DFT results

GGA-PBEsol run on ordered MgTe0.25S0.25Se0.5 (Pm) finished: D_calc = 3.219 g/cm³, mean nearest-neighbour distance = 2.534 Å, unit-cell parameter a = 6.823 Å, unit-cell edge length b = 4.246 Å, c = 7.386 Å, conventional-cell β = 90.01 °
GGA-PBEsol run on CCr2Mo2N3 (P-6m2), P-6m2 order with 20% unlike pairs finished: D_calc = 8.067 g/cm³, mean nearest-neighbour distance = 2.071 Å, unit-cell parameter a = 2.794 Å, c = 21.32 Å
GGA-PBE run on ordered K0.5Na0.5SbO3 (R3) finished: D_calc = 4.378 g/cm³, mean nearest-neighbour distance = 2.115 Å, unit-cell parameter a = 5.452 Å, c = 17.75 Å
GGA-PBEsol run on CoMnPdPt (Pmmm) finished: D_calc = 13.02 g/cm³, mean nearest-neighbour distance = 2.644 Å, unit-cell parameter a = 3.689 Å, unit-cell edge length b = 3.788 Å, c = 3.790 Å, average nearest-neighbor distance at the 12-coordinate Pd site = 2.656 Å